Computed values

(0001) surface of β-Si₃N₄ covered with NH₂ (6.0 nm⁻²) and NH (6.0 nm⁻²), reaction N-H* + Si(OMe)4 → N-Si(OMe)3* + MeOH (first ligand exchange), cell area 1.50 nm² by r2SCAN+rVV10 -> length of the newly formed Si–N bond in the product 1.69 Å